Computed values

Calculations on OsHfP in P-62m, #189 (on the lattice of TiOsP) with BLYP yield a density of states within about 0.2 eV of the Fermi energy of 0.558 states/eV per atom.

With HSEsol, we obtain for RhCa3C4 in C2/m, #12 a density of states within about 0.2 eV of the Fermi energy of 0.153 states/eV per atom.

Calculations on Ti3Si in Pmmn, #59 with LDA yield a density of states within about 0.2 eV of the Fermi energy of 0.769 states/eV per atom.

Calculations on Au5Cu4 in I4/mmm with HSE06 (remark: doubtful: it relaxed to a cell whose proportions differ from the given one's by over 8%) yield a density of states within about 0.2 eV of the Fermi energy of 0.220 states/eV per atom.

With HSE12s+SOC, we obtain for LaZrCo2Si2 in P-3m1 a density of states within about 0.2 eV of the Fermi energy of 0.416 states/eV per atom.

With r2SCAN+SOC, we obtain for TiMoSiGe3 in C2, #5 (-2.25% biaxial strain in the (010) plane, other dimensions held) a density of states within about 0.2 eV of the Fermi energy of 0.342 states/eV per atom, an elastic strain energy of 21.89 meV per atom and a mean in-plane stress (negative in compression) of -11.21 GPa.

With HSE06, we obtain for rock-salt lanthanum monoxide (-3% biaxial strain in the (001) plane) a density of states within about 0.2 eV of the Fermi energy of 0.387 states/eV per atom and an average Fermi velocity of 9.142 10⁵ m/s.

Calculations on Ti3O in R-3c, #167 with PBEsol yield a density of states within about 0.2 eV of the Fermi energy of 0.559 states/eV per atom.